| Formula | Symmetry | Functional | Result |
|---|---|---|---|
| C4H16B2N2 | P-1, triclinic | r2SCAN+rVV10 | stiffness matrix element C24 0.2 GPa; stiffness matrix element C25 -1.0 GPa; stiffness matrix element C26 0.2 GPa; stiffness matrix element C34 -2.9 GPa; stiffness matrix element C35 -0.4 GPa; stiffness matrix element C36 1.6 GPa |
| FrAmBr6 | R-3m, rhombohedral | r2SCAN+rVV10 | V_zz at the Fr nucleus -2.71 ×10²¹ V/m²; Fr quadrupolar asymmetry parameter η_Q 0.05; V_zz at the Br nucleus 23.4 ×10²¹ V/m²; Br quadrupolar asymmetry parameter η_Q 0.12; size of the Br NMR quadrupolar coupling C_Q 175 MHz; highest pure quadrupole resonance frequency of bromine 87.5 MHz |